Simulation summary

Compound  Space group  Method  Result
WPt14Cu  P4/mmm  r2SCAN  Bader partial charge averaged over W sites 1.49 e; Bader partial charge averaged over Pt sites -0.14 e; Bader partial charge averaged over Cu sites 0.50 e
orthorhombic Y₃Ni₃Zn  Cmcm, #63  r2SCAN  Bader partial charge averaged over Y sites 1.48 e; Bader partial charge averaged over Ni sites -1.30 e; Bader partial charge averaged over Zn sites -0.53 e